Pmmn Ag3Sn(001)/P63/mmc Hf(10-11) / r2SCAN+rVV10 / work of separation W_sep 2.95 J/m² / shortest interatomic distance across the interface 2.90 Å / contact potential difference V_CPD 0.493 eV
Fm-3m LaSe(100)/I41/amd Sn(100) / r2SCAN+rVV10 / work of separation W_sep 1.59 J/m² / shortest interatomic distance across the interface 3.32 Å / contact potential difference V_CPD -1.77 eV
Fm-3m Al(111) on Cmcm ZrSi(111), fit 4 / r2SCAN+rVV10 / work of separation W_sep 2.17 J/m² / shortest interatomic distance across the interface 2.49 Å / contact potential difference V_CPD -0.0835 eV
P-6m2 MoC(10-10) on Fm-3m TaN(100) / r2SCAN+rVV10 / work of separation W_sep 4.49 J/m² / shortest interatomic distance across the interface 1.98 Å / contact potential difference V_CPD 2.56 eV